Simulation summary

orthorhombic Na3AgS2 (Ibam, No. 72), +1% (001) biaxial strain / HSE06@PBE / calculated smallest direct gap: 3.558 eV
MgHfO3 (P4mm) / PBEsol0 / calculated smallest direct gap: 4.672 eV
GeSiO4 (P-421m) / GW (G0W0@PBE) / calculated smallest direct gap: 5.493 eV
CdSb-type ZnSb, -1% uniaxial deformation along [100] / PBEsol (remark: doubtful: the gap is so narrow that the bands may be crossed or inverted) / calculated smallest direct gap: 0.388 eV
CuTe2Br, nanosheet, same cell size and shape as CuTe2Cl / LAK / calculated smallest direct gap: 1.363 eV
WMoS3Se (P3m1), -2.25% biaxial strain in the (0001) plane / WC / calculated smallest direct gap: 1.537 eV
trigonal InAl4GaN6 (P3m1, No. 156) / r2SCAN+rVV10 / calculated smallest direct gap: 1.834 eV
orthorhombic HgZnPI (Pmm2, No. 25), -1% (001) biaxial strain / PBE+D3(BJ) / calculated smallest direct gap: 1.220 eV